{"compound": "Ga3AlP2N2", "space_group": "Amm2, orthorhombic", "method": "PET-OMat-S (machine-learned potential)", "bulk modulus [GPa]": 107}
{"compound": "Zr4AgGa", "space_group": "I422", "method": "MACE-MPA-0 (machine-learned potential)", "bulk modulus [GPa]": 86}
{"compound": "Ta4Pt", "space_group": "Fmmm, orthorhombic", "method": "DFT (PBEsol)", "bulk modulus [GPa]": 225}
{"compound": "Ti4AuInC2", "space_group": "P-6m2, hexagonal", "method": "SevenNet-0 (machine-learned potential)", "bulk modulus [GPa]": 124}